[r²SCAN] excess sulfur atom in a-Ta2N, single periodic cell, energetically preferred site, surrounded by Ta at 2.51, 2.52, 2.52, 2.56, 2.61 Å (remark: a most stable site has a host atom moved to another place, and a lower one may have been missed; a learned potential made the glass): Bader charge of S = -1.25 e, rough partial volume of S = 15.1 Å³, largest displacement of a host atom (one of N) = 3.01 Å
[RPBE//rev-vdW-DF2] the reaction Ru(EtCp)* + H* → Ru* + EtCpH* on Al/Ru-terminated RuAl(110), EtCpH: 1-ethylcyclopentadiene (remark: DFT didn't follow the whole path): activation barrier from the separately adsorbed reactants = 2.61 eV
[HSE] orthorhombic PbZrO3, Cr substituting for Zr (Cr(Zr)): distance from the Cr atom to its nearest neighbour, O (charge -1) = 2.01 Å, displacement of the Cr atom from the lattice site (charge -1) = 0.06 Å, distance from the Cr atom to its nearest neighbour, O (charge -2) = 2.05 Å, displacement of the Cr atom from the lattice site (charge -2) = 0.03 Å, distance from the Cr atom to its nearest neighbour, O (charge -4) = 1.96 Å, displacement of the Cr atom from the lattice site (charge -4) = 0.84 Å
[LAK on r2SCAN geometries] amorphous indium gallium zinc oxide with an atomic ratio of In:Ga:Zn = 2:1:3, H atom (of a hydroxyl; nearest O at 0.967 and 2.56 Å; its O has Zn at 2.05 Å (which has 4 O), Zn at 2.13 Å (4 O), In at 2.29 Å (6 O)) at interstitial H (charge -1; as a hydroxyl; nearest metals Zn at 2.5 Å, Zn at 2.6 Å, In at 2.8 Å, Ga at 3.0 Å and In at 3.2 Å) (remark: such values missed their lab check, which had only other elements; a learned potential made the glass; it may ionize in a larger cell; metals trap two of the electrons, and in HSE06 such forms are almost never as stable as charge +1; includes a lasting rearrangement of the glass): quadrupole coupling C_Q of ²H = 0.303 MHz, field-gradient asymmetry η = 0.04
[DD-PBE0 on HSE06 geometries] monoclinic HfO2 (P21/c), Ir on Hf's site, charge -2, spin 1/2, about C1 symmetry, nucleus: Hf with 7 O at 2.05 to 2.27 Å and 1 Ir at 2.85 Å, 2.85 Å from the atom with the most spin (remark: this charge is never the stable one): net spin on the atom (in its Voronoi cell) = -0.004 electrons
[r²SCAN] monoclinic Ga2O3, defect pair of Cl substituting for O and Fe substituting for Ga (Cl(O)–Fe(Ga)), lowest formation energy configuration for each q (remark: the supercell may bias an open shell's anisotropy; not checked against measurements): lowest principal value of the elastic dipole (positive if it expands the crystal) (charge +1, Fermi level at the valence band top) = 10.5 eV, middle principal value of the elastic dipole (positive if it expands the crystal) (charge +1, Fermi level at the valence band top) = 12.8 eV, highest principal value of the elastic dipole (positive if it expands the crystal) (charge +1, Fermi level at the valence band top) = 16.7 eV
[PBEsol on HSE06 geometries] 4H-SiC (P63mc), Mg on Si's site next to P on C's site, 4H polytype, charge +1, spin 1, on the quasi-cubic site of C and the quasi-cubic site of Si, about Cs symmetry, nucleus: Si with 4 C at 1.86 to 1.92 Å, 1.89 Å from the atom with the most spin, mean of 2 alike (remark: the isotropic part lacks core polarization): isotropic ²⁹Si hyperfine coupling a = 7.91 MHz, axial ²⁹Si hyperfine coupling b (A∥ = a + 2b) = -0.51 MHz
[r2SCAN-D4//ωB97X-D3(BJ)] isolated YCl3(thf) complex splitting into YCl3 and THF, thf: tetrahydrofuran (remark: not checked against measurements): bond dissociation energy at 0 K = 1.56 eV
[PBE0-D3(BJ)//ωB97X-D3(BJ)] the gas-phase ligand exchange MoCl5 + Al(N(CH3)2)3 → Mo(N(CH3)2)Cl4 + Al(N(CH3)2)2Cl (remark: not checked against measurements): reaction enthalpy at 298 K = -122.1 kJ/mol
[r²SCAN] amorphous indium gallium zinc oxide with an atomic ratio of In:Ga:Zn = 10:1:1, O atom (bonded to 3 In at 2.07 to 2.14 Å), non-defective cell, melt-quench realization 7 (remark: such values missed their lab check; a learned potential made the glass): quadrupole coupling C_Q of ¹⁷O = 4.54 MHz, field-gradient asymmetry η = 0.32
[HSE06 ΔSCF on r2SCAN+rVV10 geometries] bare Si(100), with buckled dimers (p(2×2)), N atom (bonded to 2 C and Zr) of intact adsorbed ZrCp(NMe2)3, coverage 0.85 per nm² (remark: not checked against measurements; partly dissociated, with a bond stretched by over 18%): core-level N 1s binding-energy shift (relative to N bonded to 2 C and Zr in gaseous ZrCp(NMe2)3, a mean over 3 such atoms) = 0.38 eV
[r2SCAN+rVV10 on rev-vdW-DF2 geometries] clean TiN(100), ordered monolayer of the amine C4H11N (R-NH2 → RNH2*, R = butyl), 2-molecule cell, 3.2 molecules/nm² (remark: not checked against measurements): reaction energy per molecule (from the uncoated surface and the gas, negative if favourable) = -1.31 eV, work function of the uncoated surface = 2.79 eV
[LC-ωPBE-D3(BJ)/SMD//B3LYP-D4] breaking of the Si–O bond of Si(CH3)2–O by H3PO4 in aqueous solution, in the Si(CH3)2O(SiH2O) ring representing a low-k organosilicate, 3 additional explicit H₂O, etchant at 1 mol L⁻¹, alternative pathway (associative) rather than the lowest found (remark: this method missed its lab check): Gibbs energy barrier at 25 °C (largest rise from the reactants or any minimum reached first) = 57.8 kJ/mol
[B3LYP-D4/C-PCM] the first intermediate in the aqueous oxidation of the Cd-S bond of Cd(OH)(H2O)2-SH (a cluster model of CdS) by Br2, 3 further explicit waters, etchant at 1 mol/L, multistep oxidation; at this point: with the bond whole and no new group other than water on the metal: Cd-S distance (bond to the leaving group) = 2.767 Å
[DD-r2SCAN] monoclinic InGaZnO4 (P2/m, monoclinic), defect pair of N substituting for O and Si substituting for Ga (N(O)–Si(Ga)), no cation disorder, O site with first shell of 2 Ga + 2 Zn at mean distance 2.03 Å, net spin moment 1 μB in charge state +1 and 0 μB in charge state 0: mass-weighted displacement ΔQ between the charge states (+1/0) = 3.97 amu^½ Å, largest displacement of an atom between the charge states (+1/0) = 0.34 Å
[ωB97X-D3(BJ) (ωB97X-V for some structures)] an intermediate of the gas-phase oxidative addition Ru(CO)3 + GeH4 → RuH(GeH3)(CO)3, singlet, with both the old and the new bonds: entropy at 298 K and 1 bar relative to the separated reactants = -152.8 J/(mol K)
[r²SCAN] Bi on Zr's site in amorphous ZrB2, mean over sites (remark: a learned potential made the glass): Bader charge of Bi = 0.26 e, Bader volume of Bi = 21.1 Å³, magnetic moment of Bi = 0 μB, distance from Bi to its nearest atom = 2.48 Å
[r2SCAN ΔSCF] h-BN, defect pair of a vacant B site and H at an interstitial site (Va(B)–H(i)), at the measured lattice, charge -2, atom: N with 1 H at 1.06 Å and 2 B at 1.40 to 1.41 Å, 1.1 Å from the defect (remark: such values missed their lab check): core-level N 1s binding-energy shift (relative to the perfect crystal) = -2.61 eV, initial-state part of the N 1s shift (relative to the perfect crystal) = -2.59 eV, final-state (screening) part of the N 1s shift (relative to the perfect crystal) = -0.02 eV
[r²SCAN] OsAl (Pm-3m), free-standing 0.43 nm thick (111) film, 5 atomic layers, both faces Al-terminated, 300 K, current along [1-21] (remark: not checked against measurements; magnetic here, unlike the bulk, perhaps spuriously; functionals differ widely on its moments): ballistic conductance per width (Fermi level shifted by -0.2 eV) = 3.46 G₀/nm, ballistic conductance per width (Fermi level shifted by -0.1 eV) = 4.06 G₀/nm, ballistic conductance per width (Fermi level shifted by +0.1 eV) = 5.69 G₀/nm, ballistic conductance per width (Fermi level shifted by +0.2 eV) = 5.15 G₀/nm
[HSE] α-Al2O3 (R-3c), C on O's site next to C on O's site, charge -1, spin 1/2, about C1 symmetry, nucleus: Al with 3 O at 1.79 to 1.84 Å and 2 C at 1.93 to 1.95 Å, 1.95 Å from the atom with the most spin (remark: the isotropic part lacks core polarization): principal ²⁷Al hyperfine value (smallest in size) = -13.7 MHz, principal ²⁷Al hyperfine value (middle in size) = -15.2 MHz, principal ²⁷Al hyperfine value (largest in size) = 31.9 MHz
[DD-r2SCAN] A-type La2O3, Sb substituting for La (Sb(La)), spin-polarized, total moment 0 μB at charge state 0 and 1 μB at charge state -1 (remark: one charge is never the lowest (negative U); the host also self-traps holes; from an extrapolated curve; such barriers missed their lab check, and real ones can be far lower): Marcus capture barrier (hole capture at charge -1) = 1.09 eV
[harmonic transition-state theory on RPBE//rev-vdW-DF2] CH3CH2I* dissociation to CH3CHI* + H* on CO/Mo(110) with 10.7 CO species/nm², simulation cell of 1.12 nm² in the surface plane (remark: the layer rearranges into a higher form than its reference, and a lower one may exist; an adsorbed state may be short-lived): log10 of the backward rate constant in s⁻¹ (300 °C, per site at unit coverages) = 8.6
[rev-vdW-DF2] bare WC(0001), ending in W, ordered monolayer of the amine C8H19N (R-NH2 → RNH2*, R = octyl), 2-molecule cell, 3.9 molecules/nm² (remark: this kind of calculation missed its lab check; such changes were mostly too negative): change in work function on coating = -2.54 eV
[r2SCAN+rVV10] shorted ZrN/Hf0.5Zr0.5O2/ZrN ferroelectric capacitor (Pca21 film, all layers (001)-oriented), 8 cation planes thick, ordered alloy, rock-salt ZrN strained to fit the film, abrupt single-domain model, polarization counted from cubic fluorite, polarized from bottom to top, with one O moved from the film's outermost layer into the electrode at the top interface, one per 53 Å², neutral cell, planes counted from the interface that the polarization points away from (remark: not checked against measurements): density of states at the Fermi level in cation plane 1 = 0.034 per eV per cation, density of states at the Fermi level in cation plane 2 = 0.0013 per eV per cation, density of states at the Fermi level in cation plane 3 = 0.00011 per eV per cation, density of states at the Fermi level in cation plane 4 = 2.7e-05 per eV per cation, density of states at the Fermi level in cation plane 5 = 0.00012 per eV per cation, density of states at the Fermi level in cation plane 6 = 0.0016 per eV per cation